Computed values

Bi₂Ge₂As₂Se₃ (P3̄m1)
functional: r²SCAN+D4
ρ: 6.54 g/cc
energy relative to competing phases: 55 meV atom⁻¹
electronic DOS g(E_F): 0.02 per eV per atom

NO₂ (Cm)
functional: r²SCAN+D4
ρ: 1.99 g/cc
measured: NO2 (solid, Im-3): density 1.979 g/cm³ (78 K)

Ca₂MgNi₇B₂ (R3̄m)
functional: r²SCAN
ρ: 5.83 g/cc
energy relative to competing phases: 21 meV atom⁻¹
cohesive energy: 4.53 eV per atom
electronic DOS g(E_F): 0.18 per eV per atom

β-IrSn₄
functional: r²SCAN
ρ: 9.55 g/cc
energy relative to competing phases: 29 meV atom⁻¹
cohesive energy: 4.18 eV per atom
electronic DOS g(E_F): 0.33 per eV per atom

CsAuCl₂ (Pa3̄)
functional: r²SCAN
ρ: 4.29 g/cc
energy relative to competing phases: 37 meV atom⁻¹
cohesive energy: 3.00 eV per atom

Y₃Pt₂AuPb₃ (I4̄m2), nonmagnetic calculation
functional: r²SCAN
ρ: 10.66 g/cc
cohesive energy: 4.88 eV per atom
electronic DOS g(E_F): 0.66 per eV per atom

CaCdBi₂ (I4/mmm)
functional: r²SCAN
ρ: 8.02 g/cc
energy relative to competing phases: 22 meV atom⁻¹
cohesive energy: 2.43 eV per atom
electronic DOS g(E_F): 0.22 per eV per atom

BaSrVO4 (Cc)
functional: r²SCAN+U
ρ: 4.76 g/cc
energy relative to competing phases: 42 meV atom⁻¹

Zr2MnCo4Al (I41/amd)
functional: PBE
ρ: 7.40 g/cc
energy relative to competing phases: 45 meV atom⁻¹
cohesive energy: 5.32 eV per atom
electronic DOS g(E_F): 0.48 per eV per atom

BaSrSb (I4/mmm)
functional: r²SCAN+rVV10
ρ: 4.77 g/cc
energy relative to competing phases: -10 meV atom⁻¹
cohesive energy: 3.44 eV per atom
electronic DOS g(E_F): 0.24 per eV per atom

Li2AgO2 (C2/m)
functional: r²SCAN
ρ: 4.91 g/cc
energy relative to competing phases: 91 meV atom⁻¹

KMnAs (P4/nmm)
functional: r²SCAN
ρ: 3.78 g/cc
cohesive energy: 3.01 eV per atom